compound  symmetry  system  theory  largest spin moment on one atom [μB]  expt.
K4ZnAsP  R3m  Li-for-Zn substitution (Li_Zn), 1/4 substitution  PBEsol  0.121  -
MnSe  R-3m  -  PBEsol  3.979  -
Dy2TaNbO8  P2  -  PBEsol+U  4.937  -
MnPtS4  P2/m  -  rev-vdW-DF2  2.774  -
MnBi2Te4  R-3m  2D sheet, 2 monolayers  optB88-vdW  4.352  -
ordered ZnSe0.25S0.75  P-43m  Ga-for-Zn substitution (Ga_Zn), 1/16 substitution  LDA  0.185  -
CuCrGe2O6  R3  -  LDA+U  2.987  -
ilmenite NiTiO3  R-3  -  AM05  1.479  ordered moment 2.3 μB (for Ni, neutron diffraction)